DFT results

LaMg$_4$Zn$_8$ (I4/mmm, no. 139) by r2SCAN meta-GGA -> volume 18 Å³ per atom
AgAuSi$_2$Y (I$\bar{4}$m2, no. 119) by r2SCAN meta-GGA -> G-modulus 57.4 GPa, elastic modulus 148 GPa, Poisson's ratio σ 0.29, mass density 8.17 g/cm^3, bulk modulus of elasticity 117 GPa, universal anisotropic index 0.19